Simulation summary

| Formula | System | Functional | Remark | ⁷¹Ga C_Q [MHz] |
|---|---|---|---|---|
| amorphous Ga-Zn oxide (Ga:Zn = 5:1) | Ga atom (bonded to 5 O; 3.65 Å from the defect) at an O vacancy (charge 0; the missing O was bonded to 3 Ga and 1 Zn; nearest metals Ga at 1.6 Å, Ga at 1.8 Å, Ga at 2.1 Å, Zn at 2.7 Å and Ga at 3.5 Å) | LAK on r2SCAN geometries | such values missed their lab check; a learned potential made the glass | 14.9 |
| InGaZnO4 (amorphous, quench rate = 270 K/ps) | Ga atom (bonded to 4 O; 2.69 Å from the defect) at an O vacancy with one H 3.0 Å away (charge -1; as H on metal; the missing O was bonded to 1 In, 1 Ga and 1 Zn; the metals nearest to the vacant site are Zn at 1.6 Å, In at 2.0 Å, Ga at 2.5 Å, Zn at 3.1 Å and Zn at 3.5 Å) | HSE06 on r2SCAN geometries | such values missed their lab check; a learned potential made the glass; it may ionize in a larger cell; metals trap two of the electrons, and in HSE06 such forms are almost never as stable as charge +1; includes a lasting rearrangement of the glass | -16.2 |